DFT results

* a-InGaZnO4 (cooling rate 3 K/ps), O atom (bonded to 1 In, 1 Ga and 1 Zn; 3.99 Å from the defect) at an O vacancy holding one H (charge -1; as H on metal; the missing O was bonded to 2 In, 1 Ga and 1 Zn; nearest metals In at 1.3 Å, In at 2.1 Å, Ga at 2.3 Å, Zn at 2.7 Å and Ga at 3.4 Å): r²SCAN (remark: such values missed their lab check; a learned potential made the glass; metals trap two of the electrons, and in HSE06 such forms are almost never as stable as charge +1) ¹⁷O NMR quadrupolar coupling parameter C_Q 3.64 MHz, quadrupolar asymmetry parameter ηQ 0.67